According to TASK, Si interstitial near the SiO$_{2}$/Si$_{3}$N$_{4}$ interface (2.3 Å from interface 1 on the a-Si$_{3}$N$_{4}$ side, q = +2: 2 N neighbours, q = -2: 1 N + 3 Si neighbours) (remark: one site in one model; includes a wider rearrangement of the stack; the defect moves or rebonds away from this site; not converged with the cell's size; the same calculation in HSE06 missed its lab check) has a transition level above valence band of amorphous Si3N4 (-1/-2) of 3.09 eV.